{"formula": "triclinic ordered CdS0.5Se0.125Te0.375", "sg": "No. 1", "case": "neutral selenium antisite on the sulfur site (Se_S) (site 3 of 4), simulation box of 32 atoms", "xc": "PBEsol", "theoretical gap between filled and empty levels [eV]": 0.112}
{"formula": "tetragonal RuAl2", "sg": "No. 139", "case": "substitutional palladium impurity at the ruthenium site (Pd_Ru), 1 out of 16", "xc": "r2SCAN+rVV10", "substitution energy [eV]": 0.78}
{"formula": "Mn3Si", "sg": "Fm-3m", "case": "Rh substituting for Si, 25% Rh", "xc": "r2SCAN+rVV10", "remark": "doubtful: the cells may be in different spin or electronic states, so their differences needn't come from the stated change", "density of states within about 0.4 eV of the Fermi level [states/eV per atom]": 0.516, "spin polarisation near the Fermi level [%]": -21.36, "net spin moment of the cell [μB]": 37.87, "largest spin moment on one atom [μB]": 3.603}
{"formula": "Hf4SnSe8Te2", "sg": "P3m1", "case": "As substituting for Te (site 1 of 2), 1 in 6", "xc": "r2SCAN", "density of states within about 0.4 eV of the Fermi level [states/eV per atom]": 0.110}
{"formula": "NiS2", "case": "thin (100)-oriented layer, t ≈ 9 Å, outermost S atoms replaced with Se", "xc": "HSE06", "density of states within about 0.2 eV of the Fermi level [states/eV per atom]": 0.472}
{"formula": "rhombohedral Ti3AgTe6", "sg": "No. 148", "case": "(11-20) facet, 9.8 Å thick film", "xc": "PBEsol", "surface energy [J/m²]": 0.49}
{"formula": "monoclinic Sc3Cu3Se4S2", "sg": "No. 8", "xc": "MACE-MPA-0 (machine-learned potential)", "volume [Å³ per atom]": 20.3}
{"formula": "rhombohedral InAl2P3", "sg": "No. 146", "case": "substitutional lead impurity at the aluminum site (Pb_Al) (site 1 of 2), 1 out of 16", "xc": "r2SCAN+rVV10", "remark": "doubtful: it includes the strain energy of another functional's geometry", "substitution energy [eV]": 2.81}
{"formula": "cubic CrCo2In", "sg": "No. 225", "xc": "PBEsol", "density of states within about 0.4 eV of the Fermi level [states/eV per atom]": 1.166, "spin polarisation near the Fermi level [%]": 65.31, "largest spin moment on one atom [μB]": 1.726}
{"formula": "tetragonal TiPt12Sn3", "sg": "No. 123", "xc": "r2SCAN", "lattice constant a [Å]": 3.994, "lattice constant c [Å]": 16.04}
{"formula": "monoclinic MgTi5N6", "sg": "No. 12", "case": "substitutional bismuth impurity at the titanium site (Bi_Ti) (site 1 of 3), 1 out of 15", "xc": "BEEF-vdW", "remark": "doubtful: it includes the strain energy of another functional's geometry", "substitution energy [eV]": 8.61}
{"formula": "trigonal ordered In0.5Ga0.5S0.5Se0.5", "sg": "No. 156", "case": "2D form, 1L", "xc": "PBEsol+D3(BJ)", "remark": "doubtful", "ionization energy [eV]": 5.83}
{"formula": "orthorhombic K2CuBr3", "sg": "No. 62", "case": "neutral potassium-site vacancy (V_K) (7-fold site), pure-element reservoirs, 48-atom supercell", "xc": "r2SCAN+D3(BJ)", "remark": "doubtful: it includes the strain energy of another functional's geometry", "formation energy [eV]": 3.68}
{"formula": "trigonal SrMgCu2Ga2", "sg": "No. 164", "case": "(11-20) facet, 6.4 Å thick film", "xc": "optB88-vdW", "density of states within about 0.2 eV of the Fermi level [states/eV per atom]": 0.545}
{"formula": "rhombohedral InGa3Al2N6", "sg": "No. 146", "xc": "PBEsol", "formation energy [eV per atom]": -0.80}
{"formula": "monoclinic ordered In0.25Al0.125Ga0.625P0.75Sb0.25", "sg": "No. 8", "xc": "r2SCAN", "remark": "doubtful: the gap is so narrow that the bands may be crossed or inverted", "theoretical band gap [eV]": 0.04}
{"formula": "rhombohedral TiVWFe9", "sg": "No. 160", "xc": "PBEsol", "magnetic moment [μB per atom]": 0.53}
{"formula": "orthorhombic Ca2RhPt3Si4", "sg": "No. 21", "case": "substitutional scandium impurity at the calcium site (Sc_Ca), 1 out of 6", "xc": "SevenNet-l3i5 (machine-learned potential)", "substitution energy [eV]": -0.09}
{"formula": "orthorhombic Mg4LaCePtCu", "sg": "No. 38", "xc": "HSE06", "theoretical band gap [eV]": 0.00}
{"formula": "tetragonal ordered InP0.4As0.6", "sg": "No. 119", "case": "(100) facet, 4.2 Å thick film", "xc": "r2SCAN+D4", "surface energy [J/m²]": 0.60}
{"formula": "Ra2AuO3", "case": "thin (001)-oriented layer, slab thickness of about 13 Å, indexed in the ordered cell, Ra atoms nearest the surface replaced with Ba", "xc": "PBEsol", "density of states within about 0.2 eV of the Fermi level [states/eV per atom]": 0.071}
{"formula": "cubic Sc6Al2O", "sg": "No. 225", "case": "substitutional selenium impurity at the oxygen site (Se_O), 1 out of 4", "xc": "PBEsol", "substitution energy [eV]": 5.01}
{"formula": "monoclinic Ta2PdS6", "sg": "No. 12", "xc": "r2SCAN", "density of states within about 0.4 eV of the Fermi level [states/eV per atom]": 0.099}
{"formula": "monoclinic ordered Mg0.2Cd0.8Se", "sg": "No. 8", "xc": "HSE06", "lattice constant a [Å]": 14.31, "lattice constant b [Å]": 4.321, "lattice constant c [Å]": 10.57, "density [g/cm³]": 5.073, "mean distance to the nearest neighbour [Å]": 2.627, "β of the conventional cell [°]": 119.6}